DFT results

hydroxylated α-cristobalite SiO2(101) (single silanols, 4.9 OH/nm²), band of the N-H stretch of NH bonded to Hf and N (one mode per cell) at the reacting site after the step O-HfCl3* + Me2NNH2 → O-HfCl2(NHNMe2)* + HCl (earlier: HfCl4 binds at O-H and loses Cl as HCl), A_cell = 1.6 nm² | GGA-PBEsol (remark: the product may have lower forms) | mean internuclear distance r of the bonds taking part in the stretch 1.024 Å
otherwise H-saturated Si(111) surface, band of the symmetric Si-H stretch of SiH3 bonded to Si (one mode per cell) at the reacting site after the step Si2H6(g) → Si2H5* + H* (at two neighbouring top atoms (bare Si and bare Si)), A_cell = 1.2 nm² | GGA-PBEsol (remark: the product may have lower forms) | mean internuclear distance r of the bonds taking part in the stretch 1.500 Å
β-Si3N4(0001) with 6.0 NH2 and 6.0 NH per nm², band of the Hf-N stretch of NH2 bonded to Hf (mixed with the rock of CH3 bonded to N; 2 modes per cell) at the reacting site before the step N-Hf(NH2)(NMe2)2* + NH3 → N-Hf(NH2)2(NMe2)* + HNMe2 (earlier: Hf(NMe2)4 binds at N-H and loses NMe2 as HNMe2, then NH3 replaces the grafted group's NMe2 with NH2, releasing HNMe2), 1.5 nm² cell | rev-vdW-DF2 | mean internuclear distance r of the bonds taking part in the stretch 2.114 Å